crystal	theory	smallest Mg-Mg interatomic spacing [Å]	shortest magnesium-oxygen distance [Å]	smallest O-O interatomic spacing [Å]
Σ83 (735)[11-2] symmetric tilt grain boundary in rock-salt MgO	r2SCAN	2.68	1.94	2.53